Relaxed structures from a DFT study of Ti at the coincidence interface of Ru(0001) with N-terminated WC-type TaN(0001)

They can include metastable forms and reference structures, such as a clean host or a free molecule. Learned potentials proposed many of the starting structures, and made any amorphous part.

A periodic cell (N52Ru95Ta39Ti), relaxed in r2SCAN with the first 42 atoms held:
187
Lattice="10.8172 0 0 -5.4086 9.368 0 -5.4086 3.1227 22.3276" pbc="T T T"
Ta 5.382 3.135 19.034
Ta -2.513 3.827 19.01
Ta 0.411 4.533 19.034
Ta 3.305 5.283 19.022
Ta -4.585 6.02 19.01
Ta -1.65 6.718 19.01
Ta 1.244 7.453 19.029
Ta -6.669 8.159 19.029
Ta -3.723 8.896 19.034
Ta -0.824 9.621 19.022
Ta -8.732 10.321 19.029
Ta -5.82 11.028 19.022
Ta -2.916 11.767 19.061
N -2.916 5.522 20.111
N -0.888 3.342 20.158
N -5.817 4.856 20.158
N -0.02 6.228 20.165
N -4.975 7.676 20.165
N -2.042 8.367 20.158
N -9.161 12.029 20.165
N 2.049 4.13 20.273
N 2.893 6.957 20.268
N 0.831 9.142 20.268
N -7.063 9.834 20.268
N -4.194 10.517 20.273
N -1.194 11.285 20.273
Ru 2.553 5.537 21.945
Ru -0.228 10.146 21.945
Ru -5.663 10.25 21.945
Ru 3.923 3.107 22.012
Ru 1.165 3.283 22.012
Ru -6.988 7.843 22.005
Ru 1.131 7.888 22.005
Ru -8.298 10.202 22.005
Ru -3.017 10.175 22.012
Ru -4.207 3.129 22.051
Ru -1.509 3.239 22.06
Ru -5.596 5.445 22.06
Ru -2.916 5.522 22.095
Ru -0.198 5.599 22.051
Ru -4.342 7.836 22.051
Ru -1.642 7.881 22.06
Ru -2.91 5.539 1.736
Ru -0.215 0.846 1.788
Ru 7.92 0.849 1.753
Ru 2.493 0.853 1.801
Ru 5.214 0.852 1.791
Ru -1.555 3.199 1.753
Ru 1.15 3.203 1.8
Ru 3.855 3.19 1.8
Ru 6.577 3.187 1.758
Ru 5.202 5.534 1.763
Ru -0.209 5.565 1.758
Ru 2.497 5.551 1.788
Ru -4.28 7.864 1.76
Ru -1.561 7.882 1.753
Ru 1.148 7.894 1.755
Ru 3.838 7.868 1.751
Ru -0.191 2.432 3.898
Ru 2.507 2.435 3.926
Ru 5.21 2.437 3.915
Ru 7.923 2.429 3.886
Ru -1.547 4.778 3.863
Ru 1.152 4.776 3.9
Ru 3.854 4.774 3.91
Ru 6.561 4.773 3.872
Ru -2.908 7.12 3.879
Ru -0.199 7.129 3.885
Ru 2.501 7.119 3.921
Ru 5.2 7.111 3.889
Ru -4.253 9.463 3.906
Ru -1.552 9.47 3.906
Ru 1.158 9.468 3.909
Ru 3.859 9.452 3.904
Ru -0.2 0.893 6.048
Ru 7.925 0.894 6.048
Ru -1.543 3.242 6.034
Ru 6.57 3.235 6.039
Ru -2.895 5.579 6.019
Ru -0.194 5.593 6.033
Ru -4.246 7.922 6.033
Ru -1.547 7.919 6.043
Ru 3.86 7.926 6.044
Ru 2.513 0.896 6.066
Ru 5.223 0.897 6.069
Ru 1.159 3.247 6.061
Ru 3.877 3.239 6.064
Ru 2.515 5.589 6.062
Ru 5.218 5.588 6.075
Ru 1.167 7.926 6.058
Ru -1.532 4.822 8.127
Ru -2.902 7.152 8.147
Ru -0.189 2.467 8.175
Ru 2.521 2.49 8.193
Ru 5.231 2.477 8.205
Ru 7.927 2.476 8.154
Ru 1.165 4.83 8.176
Ru 3.881 4.838 8.205
Ru 6.567 4.819 8.156
Ru -0.18 7.165 8.154
Ru 2.535 7.159 8.212
Ru 5.207 7.18 8.174
Ru -4.25 9.525 8.18
Ru -1.529 9.505 8.186
Ru 1.171 9.507 8.194
Ru 3.867 9.499 8.193
Ru 3.896 3.207 10.237
Ru 6.663 3.19 10.23
Ru -1.471 3.318 10.217
Ru 1.225 3.361 10.232
Ru -2.877 5.589 10.185
Ru -0.185 5.688 10.207
Ru -4.228 7.969 10.218
Ru -1.623 7.963 10.209
Ru -2.941 10.327 10.221
Ru 2.527 5.614 10.318
Ru 1.115 7.98 10.272
Ru 3.86 7.957 10.344
Ru -5.558 10.337 10.333
Ru -0.247 10.285 10.338
Ru 2.553 10.34 10.268
Ti 5.266 5.675 10.468
N -7.078 9.772 11.946
N 4.18 1.88 12.018
N 2.028 4.039 12.036
N 2.901 6.886 11.998
N -5.01 7.517 12.029
N 0.801 9.083 12.006
N -4.196 10.489 12.013
N 7.018 2.615 12.114
N -0.895 3.306 12.124
N 5.009 4.747 12.127
N -0.028 6.143 12.131
N -2.054 8.314 12.121
N -2.966 5.487 12.163
Ta 2.48 2.34 13.223
Ta 1.241 7.401 13.233
Ta -6.679 8.106 13.243
Ta -3.776 8.826 13.222
Ta 2.069 10.266 13.236
Ta -5.84 10.972 13.241
Ta 5.379 3.065 13.29
Ta -2.531 3.784 13.258
Ta 0.4 4.487 13.268
Ta 3.301 5.224 13.254
Ta -4.609 5.948 13.321
Ta -1.674 6.664 13.254
Ta -0.848 9.569 13.252
N -3.762 2.599 14.745
N -0.846 3.307 14.745
N 2.062 4.032 14.73
N -0.007 6.203 14.742
N 2.892 6.925 14.715
N -5.017 7.657 14.73
N -2.09 8.374 14.735
N 0.824 9.092 14.713
N -7.086 9.8 14.706
N -4.171 10.52 14.714
N -1.27 11.249 14.733
N 4.956 4.762 14.764
N -2.924 5.485 14.764
Ta 2.482 2.368 16.142
Ta -2.508 3.807 16.14
Ta 0.405 4.526 16.144
Ta 3.309 5.252 16.143
Ta -1.672 6.697 16.137
Ta 1.236 7.417 16.134
Ta -6.672 8.137 16.136
Ta -3.754 8.86 16.133
Ta -0.843 9.581 16.136
Ta 2.069 10.297 16.134
Ta -5.834 11.012 16.135
Ta 5.39 3.091 16.151
Ta -4.593 5.978 16.151
N -3.754 2.616 17.541
N -0.838 3.322 17.536
N 4.963 4.789 17.541
N -2.92 5.504 17.523
N -0.003 6.226 17.539
N -5.005 7.674 17.538
N -2.077 8.398 17.533
N 2.065 4.053 17.561
N 2.892 6.948 17.556
N 0.829 9.116 17.555
N -7.078 9.82 17.555
N -4.159 10.546 17.557
N -1.265 11.278 17.562

A periodic cell (N52Ru95Ta39Ti), relaxed in r2SCAN with the first 42 atoms held:
187
Lattice="10.8172 0 0 -5.4086 9.368 0 -5.4086 3.1227 22.3276" pbc="T T T"
Ta 5.382 3.135 19.034
Ta -2.513 3.827 19.01
Ta 0.411 4.533 19.034
Ta 3.305 5.283 19.022
Ta -4.585 6.02 19.01
Ta -1.65 6.718 19.01
Ta 1.244 7.453 19.029
Ta -6.669 8.159 19.029
Ta -3.723 8.896 19.034
Ta -0.824 9.621 19.022
Ta -8.732 10.321 19.029
Ta -5.82 11.028 19.022
Ta -2.916 11.767 19.061
N -2.916 5.522 20.111
N -0.888 3.342 20.158
N -5.817 4.856 20.158
N -0.02 6.228 20.165
N -4.975 7.676 20.165
N -2.042 8.367 20.158
N -9.161 12.029 20.165
N 2.049 4.13 20.273
N 2.893 6.957 20.268
N 0.831 9.142 20.268
N -7.063 9.834 20.268
N -4.194 10.517 20.273
N -1.194 11.285 20.273
Ru 2.553 5.537 21.945
Ru -0.228 10.146 21.945
Ru -5.663 10.25 21.945
Ru 3.923 3.107 22.012
Ru 1.165 3.283 22.012
Ru -6.988 7.843 22.005
Ru 1.131 7.888 22.005
Ru -8.298 10.202 22.005
Ru -3.017 10.175 22.012
Ru -4.207 3.129 22.051
Ru -1.509 3.239 22.06
Ru -5.596 5.445 22.06
Ru -2.916 5.522 22.095
Ru -0.198 5.599 22.051
Ru -4.342 7.836 22.051
Ru -1.642 7.881 22.06
Ru -2.916 5.522 1.745
Ru -0.22 0.829 1.789
Ru 2.486 0.838 1.799
Ru 5.209 0.834 1.789
Ru 7.915 0.833 1.754
Ru -1.561 3.18 1.751
Ru 1.145 3.186 1.799
Ru 3.849 3.174 1.798
Ru 6.575 3.17 1.757
Ru -0.215 5.549 1.758
Ru 2.49 5.534 1.789
Ru 5.196 5.52 1.751
Ru -4.289 7.847 1.757
Ru -1.564 7.866 1.751
Ru 1.138 7.877 1.754
Ru 3.835 7.854 1.754
Ru -0.202 2.395 3.9
Ru 2.493 2.398 3.926
Ru 5.196 2.396 3.901
Ru 7.912 2.393 3.895
Ru -1.559 4.741 3.87
Ru 1.143 4.74 3.901
Ru 3.837 4.733 3.9
Ru 6.548 4.736 3.87
Ru -2.919 7.086 3.87
Ru -0.211 7.093 3.896
Ru 2.486 7.084 3.908
Ru 5.189 7.077 3.896
Ru -4.268 9.426 3.901
Ru -1.565 9.434 3.9
Ru 1.146 9.43 3.908
Ru 3.849 9.417 3.908
Ru -1.565 3.174 6.027
Ru 6.559 3.171 6.029
Ru -2.916 5.522 6.037
Ru -0.208 5.534 6.028
Ru 5.193 5.526 6.027
Ru -4.28 7.859 6.028
Ru -1.558 7.865 6.026
Ru 1.139 3.188 6.065
Ru 3.852 3.177 6.065
Ru 2.492 5.533 6.059
Ru 1.142 7.868 6.055
Ru 3.84 7.863 6.055
Ru -5.63 10.2 6.059
Ru -2.921 10.2 6.065
Ru -0.202 10.201 6.059
Ru 2.496 10.202 6.055
Ru -1.566 4.743 8.12
Ru 6.553 4.742 8.119
Ru -2.915 7.078 8.119
Ru -0.211 2.391 8.179
Ru 2.493 2.398 8.194
Ru 5.203 2.383 8.18
Ru 7.908 2.399 8.169
Ru 3.839 4.745 8.179
Ru 1.152 4.754 8.181
Ru -0.216 7.087 8.169
Ru 2.491 7.087 8.205
Ru 5.195 7.077 8.169
Ru -4.284 9.427 8.181
Ru -1.556 9.427 8.179
Ru 1.145 9.424 8.205
Ru 3.843 9.421 8.205
Ru 3.892 3.106 10.221
Ru 6.609 3.13 10.223
Ru -1.476 3.235 10.225
Ru 1.183 3.255 10.224
Ru 5.202 5.418 10.225
Ru -0.197 5.597 10.225
Ru -4.34 7.836 10.224
Ru -1.654 7.911 10.226
Ru -3.001 10.202 10.223
Ti -2.915 5.521 10.307
Ru 2.524 5.476 10.341
Ru 3.857 7.795 10.293
Ru 1.075 7.888 10.293
Ru -0.266 10.202 10.34
Ru -5.597 10.253 10.339
Ru 2.547 10.25 10.293
N 4.191 1.928 12.017
N 2.052 4.106 12.017
N 2.904 6.948 11.983
N 0.819 9.137 11.982
N -7.061 9.849 11.983
N -4.173 10.534 12.017
N 7.038 2.668 12.114
N -0.887 3.347 12.129
N 5.004 4.853 12.13
N -0.011 6.203 12.114
N -4.955 7.696 12.114
N -2.044 8.366 12.13
N -2.915 5.522 12.202
Ta 2.493 2.399 13.221
Ta 1.25 7.452 13.238
Ta -6.669 8.164 13.238
Ta 2.082 10.318 13.239
Ta 5.384 3.13 13.259
Ta -2.514 3.823 13.279
Ta 0.414 4.538 13.259
Ta 3.307 5.285 13.253
Ta -4.587 6.023 13.278
Ta -1.646 6.718 13.279
Ta -3.728 8.898 13.258
Ta -0.824 9.619 13.252
Ta -5.822 11.03 13.252
N -3.753 2.633 14.742
N -0.837 3.34 14.748
N 2.071 4.072 14.727
N 4.973 4.812 14.748
N 0.004 6.241 14.742
N 2.901 6.965 14.712
N -4.999 7.691 14.741
N -2.066 8.413 14.747
N 0.835 9.13 14.712
N -7.075 9.838 14.712
N -4.154 10.566 14.727
N -1.256 11.296 14.727
N -2.916 5.522 14.776
Ta 2.493 2.399 16.142
Ta 5.398 3.123 16.143
Ta -2.502 3.835 16.145
Ta 0.413 4.553 16.143
Ta 3.317 5.282 16.139
Ta -4.585 6.007 16.145
Ta -1.662 6.725 16.145
Ta 1.245 7.445 16.136
Ta -6.662 8.164 16.136
Ta -3.742 8.889 16.143
Ta -0.832 9.612 16.139
Ta 2.077 10.324 16.136
Ta -5.825 11.04 16.139
N -3.753 2.633 17.54
N -0.831 3.34 17.537
N 4.969 4.807 17.537
N -2.916 5.522 17.526
N 0.004 6.242 17.54
N -5 7.691 17.54
N -2.069 8.418 17.537
N 2.07 4.07 17.56
N 2.898 6.964 17.556
N 0.835 9.133 17.556
N -7.073 9.836 17.556
N -4.152 10.565 17.56
N -1.257 11.297 17.56

A periodic cell (N52Ru95Ta39Ti), relaxed in r2SCAN with the first 42 atoms held:
187
Lattice="10.8172 0 0 -5.4086 9.368 0 -5.4086 3.1227 22.3276" pbc="T T T"
Ta 5.382 3.135 19.034
Ta -2.513 3.827 19.01
Ta 0.411 4.533 19.034
Ta 3.305 5.283 19.022
Ta -4.585 6.02 19.01
Ta -1.65 6.718 19.01
Ta 1.244 7.453 19.029
Ta -6.669 8.159 19.029
Ta -3.723 8.896 19.034
Ta -0.824 9.621 19.022
Ta -8.732 10.321 19.029
Ta -5.82 11.028 19.022
Ta -2.916 11.767 19.061
N -2.916 5.522 20.111
N -0.888 3.342 20.158
N -5.817 4.856 20.158
N -0.02 6.228 20.165
N -4.975 7.676 20.165
N -2.042 8.367 20.158
N -9.161 12.029 20.165
N 2.049 4.13 20.273
N 2.893 6.957 20.268
N 0.831 9.142 20.268
N -7.063 9.834 20.268
N -4.194 10.517 20.273
N -1.194 11.285 20.273
Ru 2.553 5.537 21.945
Ru -0.228 10.146 21.945
Ru -5.663 10.25 21.945
Ru 3.923 3.107 22.012
Ru 1.165 3.283 22.012
Ru -6.988 7.843 22.005
Ru 1.131 7.888 22.005
Ru -8.298 10.202 22.005
Ru -3.017 10.175 22.012
Ru -4.207 3.129 22.051
Ru -1.509 3.239 22.06
Ru -5.596 5.445 22.06
Ru -2.916 5.522 22.095
Ru -0.198 5.599 22.051
Ru -4.342 7.836 22.051
Ru -1.642 7.881 22.06
Ru -2.914 5.523 1.736
Ru -0.221 0.83 1.792
Ru 2.489 0.839 1.799
Ru 5.209 0.836 1.788
Ru 7.92 0.831 1.755
Ru -1.558 3.182 1.756
Ru 1.147 3.188 1.799
Ru 3.85 3.175 1.8
Ru 6.574 3.171 1.757
Ru -0.212 5.548 1.76
Ru 2.492 5.532 1.788
Ru 5.199 5.517 1.752
Ru -4.287 7.851 1.763
Ru -1.564 7.867 1.754
Ru 1.143 7.879 1.758
Ru 3.837 7.858 1.756
Ru -0.202 2.402 3.896
Ru 2.498 2.4 3.93
Ru 5.201 2.4 3.904
Ru 7.918 2.398 3.876
Ru -1.555 4.745 3.867
Ru 1.145 4.742 3.904
Ru 3.842 4.735 3.903
Ru 6.555 4.736 3.867
Ru -2.916 7.088 3.868
Ru -0.207 7.095 3.886
Ru 2.488 7.086 3.902
Ru 5.197 7.077 3.877
Ru -4.262 9.422 3.898
Ru -1.562 9.434 3.904
Ru 1.147 9.43 3.901
Ru 3.853 9.418 3.933
Ru -1.556 3.18 6.042
Ru 6.564 3.179 6.04
Ru -2.91 5.525 6.018
Ru -0.206 5.532 6.039
Ru 5.206 5.521 6.037
Ru -4.27 7.868 6.047
Ru -1.558 7.865 6.039
Ru 3.844 7.857 6.042
Ru -5.614 10.208 6.044
Ru 2.498 10.208 6.043
Ru 1.145 3.189 6.066
Ru 3.86 3.181 6.067
Ru 2.498 5.534 6.062
Ru 1.158 7.873 6.054
Ru -2.917 10.201 6.066
Ru -0.199 10.205 6.061
Ru -1.555 4.749 8.138
Ru 6.561 4.736 8.142
Ru -2.91 7.085 8.141
Ru -0.207 2.408 8.186
Ru 2.501 2.401 8.195
Ru 5.216 2.387 8.192
Ru 7.916 2.415 8.158
Ru 1.158 4.755 8.197
Ru 3.849 4.751 8.188
Ru -0.191 7.094 8.162
Ru 2.488 7.071 8.214
Ru 5.219 7.078 8.161
Ru -4.269 9.425 8.201
Ru -1.551 9.431 8.192
Ru 1.129 9.418 8.202
Ti 3.828 9.404 8.248
Ru 3.892 3.113 10.224
Ru 6.635 3.138 10.228
Ru -1.479 3.248 10.219
Ru 1.197 3.241 10.229
Ru 5.224 5.418 10.228
Ru -2.908 5.524 10.188
Ru -0.209 5.611 10.223
Ru -4.324 7.819 10.219
Ru -1.639 7.897 10.227
Ru -2.975 10.221 10.231
Ru 2.544 5.475 10.346
Ru 3.898 7.775 10.327
Ru 1.102 7.892 10.289
Ru -0.263 10.202 10.347
Ru 2.56 10.242 10.284
Ru -5.583 10.307 10.404
N 4.189 1.923 12.023
N 2.052 4.105 12.025
N 2.886 6.95 11.996
N 0.824 9.137 11.985
N -7.05 9.846 11.961
N -4.177 10.521 12.031
N 7.023 2.681 12.124
N -0.891 3.355 12.132
N 5.004 4.845 12.129
N -0.016 6.19 12.118
N -4.973 7.7 12.108
N -2.052 8.363 12.127
N -2.922 5.523 12.163
Ta 2.488 2.397 13.222
Ta 1.241 7.449 13.24
Ta -6.679 8.164 13.245
Ta 2.075 10.317 13.238
Ta 5.375 3.124 13.269
Ta -2.519 3.825 13.262
Ta 0.414 4.533 13.267
Ta 3.306 5.285 13.253
Ta -4.592 6.026 13.264
Ta -1.653 6.714 13.265
Ta -3.735 8.892 13.264
Ta -0.828 9.616 13.253
Ta -5.826 11.03 13.258
N -3.757 2.632 14.742
N -0.839 3.34 14.749
N 2.07 4.07 14.731
N 4.969 4.81 14.748
N 0.001 6.238 14.742
N 2.897 6.965 14.716
N -5.002 7.691 14.741
N -2.071 8.412 14.746
N 0.833 9.13 14.714
N -7.081 9.837 14.71
N -4.159 10.563 14.731
N -1.262 11.292 14.73
N -2.919 5.522 14.757
Ta 2.49 2.397 16.144
Ta 5.395 3.122 16.145
Ta -2.504 3.834 16.14
Ta 0.411 4.553 16.144
Ta 3.316 5.28 16.14
Ta -4.587 6.005 16.14
Ta -1.665 6.723 16.14
Ta 1.242 7.444 16.137
Ta -6.665 8.163 16.137
Ta -3.745 8.888 16.144
Ta -0.835 9.61 16.139
Ta 2.074 10.325 16.135
Ta -5.828 11.04 16.141
N -3.753 2.634 17.539
N -0.835 3.341 17.537
N 4.969 4.808 17.537
N -2.918 5.521 17.521
N 0.001 6.242 17.539
N -5.001 7.688 17.539
N -2.07 8.415 17.536
N 2.069 4.07 17.561
N 2.897 6.964 17.556
N 0.833 9.133 17.556
N -7.075 9.836 17.557
N -4.154 10.565 17.561
N -1.259 11.296 17.561

A slab (N52Ru96Ta39Ti), relaxed in r2SCAN with the first 42 atoms held:
188
Lattice="10.8172 0 0 -5.4086 9.368 0 0 0 33.39" pbc="T T F"
Ta 4.583 0.255 13.347
Ta -0.413 1.661 13.347
Ta 8.302 3.828 13.335
Ta 3.303 5.285 13.347
Ta 6.23 6.021 13.335
Ta -1.652 6.719 13.335
Ta 7.492 0.954 13.354
Ta 2.491 2.4 13.387
Ta 5.381 3.136 13.359
Ta 0.409 4.535 13.359
Ta 1.243 7.454 13.354
Ta 4.147 8.16 13.354
Ta -3.725 8.898 13.359
N -2.918 5.523 14.436
N 7.064 2.662 14.49
N -0.89 3.343 14.483
N 4.998 4.857 14.483
N -0.022 6.229 14.49
N 5.84 7.677 14.49
N -2.044 8.369 14.483
N 9.161 0.468 14.593
N 1.214 1.15 14.598
N 4.213 1.919 14.598
N 2.047 4.132 14.598
N 2.891 6.958 14.593
N 0.83 9.143 14.593
Ru 2.39 0.808 16.337
Ru 5.179 0.779 16.27
Ru 7.926 0.835 16.33
Ru -0.256 0.883 16.27
Ru 3.921 3.108 16.337
Ru 1.163 3.284 16.337
Ru 2.551 5.538 16.27
Ru 3.827 7.844 16.33
Ru 1.129 7.889 16.33
Ru 6.608 3.131 16.376
Ru -1.511 3.24 16.385
Ru 5.219 5.446 16.385
Ru -2.918 5.523 16.42
Ru -0.2 5.601 16.376
Ru -4.344 7.837 16.376
Ru -1.644 7.882 16.385
Ti 1.662 5.764 5.423
N 2.051 4.206 6.375
N 0.116 6.206 6.369
N 2.815 6.883 6.371
N 9.107 0.453 6.478
N 1.241 1.23 6.497
N 4.149 1.972 6.483
N 7.066 2.649 6.485
N -0.837 3.346 6.512
N 5.003 4.818 6.514
N -2.871 5.515 6.465
N 5.796 7.677 6.488
N -2.067 8.391 6.492
N 0.81 9.139 6.517
Ta 4.522 0.261 7.485
Ta 7.492 0.963 7.49
Ta -0.419 1.633 7.485
Ta 5.394 3.113 7.498
Ta 8.312 3.856 7.483
Ta 6.282 6.033 7.463
Ta -1.632 6.728 7.545
Ta -3.749 8.894 7.494
Ta 2.475 2.425 7.561
Ta 0.346 4.492 7.595
Ta 3.417 5.262 7.597
Ta 1.217 7.541 7.594
Ta 4.147 8.144 7.551
N 9.167 0.468 9.082
N 1.259 1.203 9.099
N 4.137 1.912 9.088
N 7.064 2.636 9.08
N -0.835 3.366 9.114
N 2.073 4.075 9.068
N 4.973 4.792 9.116
N -2.918 5.543 9.068
N -0.006 6.246 9.059
N 2.912 6.967 9.061
N 5.811 7.701 9.088
N -2.085 8.401 9.089
N 0.837 9.122 9.118
Ta 6.232 6.008 10.45
Ta 4.572 0.24 10.465
Ta 7.488 0.96 10.464
Ta -0.416 1.677 10.465
Ta 2.491 2.398 10.482
Ta 5.399 3.119 10.467
Ta 8.312 3.841 10.453
Ta 0.409 4.559 10.476
Ta 3.319 5.28 10.476
Ta -1.67 6.727 10.453
Ta 1.245 7.446 10.475
Ta 4.159 8.166 10.465
Ta -3.746 8.888 10.464
N -2.918 5.523 11.843
N 9.152 0.469 11.888
N 1.253 1.198 11.894
N 4.152 1.93 11.893
N 7.068 2.638 11.866
N -0.839 3.343 11.865
N 2.068 4.074 11.898
N 4.975 4.808 11.866
N -0.003 6.245 11.871
N 2.898 6.965 11.892
N 5.817 7.685 11.867
N -2.07 8.415 11.864
N 0.833 9.137 11.89
Ru 1.137 1.636 18.403
Ru 3.83 1.612 18.403
Ru 6.527 1.605 18.411
Ru 9.247 1.621 18.406
Ru -0.201 3.959 18.439
Ru 2.504 3.957 18.403
Ru 5.185 3.954 18.439
Ru 1.161 6.295 18.411
Ru 3.846 6.307 18.406
Ru -0.213 8.643 18.406
Ru 2.49 8.646 18.39
Ru -2.922 8.66 18.439
Ru 5.191 8.671 18.411
Ru 7.893 3.961 18.452
Ru -1.562 6.299 18.452
Ru 6.549 6.311 18.452
Ru -0.216 0.85 20.541
Ru 5.187 0.833 20.542
Ru 7.896 0.842 20.529
Ru 2.5 5.52 20.542
Ru 1.138 7.863 20.53
Ru 3.845 7.868 20.53
Ru 2.482 0.843 20.565
Ru -1.567 3.188 20.558
Ru 1.145 3.187 20.566
Ru 3.843 3.173 20.566
Ru 6.55 3.176 20.559
Ru -2.918 5.524 20.572
Ru -0.211 5.529 20.559
Ru 5.2 5.521 20.559
Ru -4.277 7.866 20.559
Ru -1.571 7.862 20.558
Ru 1.135 1.621 22.712
Ru 3.842 1.622 22.712
Ru 6.546 1.619 22.706
Ru 9.248 1.618 22.703
Ru -0.214 3.964 22.706
Ru 2.489 3.966 22.712
Ru 5.192 3.964 22.706
Ru 7.897 3.962 22.71
Ru -1.565 6.307 22.711
Ru 1.139 6.309 22.706
Ru 3.838 6.309 22.702
Ru 6.544 6.309 22.71
Ru -2.919 8.65 22.706
Ru -0.211 8.65 22.703
Ru 2.489 8.648 22.693
Ru 5.19 8.649 22.706
Ru -0.218 0.842 24.835
Ru 2.487 0.842 24.841
Ru 5.192 0.842 24.835
Ru 7.897 0.84 24.835
Ru -1.568 3.183 24.838
Ru 1.136 3.184 24.84
Ru 3.839 3.183 24.84
Ru 6.543 3.183 24.839
Ru -2.921 5.526 24.841
Ru -0.215 5.526 24.839
Ru 2.487 5.527 24.835
Ru 5.19 5.525 24.838
Ru -4.274 7.869 24.839
Ru -1.569 7.87 24.838
Ru 1.137 7.869 24.835
Ru 3.838 7.868 24.835
Ru 1.138 1.624 26.887
Ru 3.839 1.624 26.887
Ru 6.547 1.621 26.884
Ru 9.249 1.622 26.884
Ru -0.214 3.966 26.883
Ru 2.488 3.964 26.887
Ru 5.192 3.963 26.883
Ru 7.898 3.963 26.881
Ru -1.566 6.309 26.882
Ru 1.137 6.31 26.884
Ru 3.84 6.308 26.884
Ru 6.543 6.308 26.882
Ru -0.215 8.65 26.884
Ru 2.488 8.649 26.882
Ru 5.19 8.649 26.884
Ru -2.922 8.651 26.884
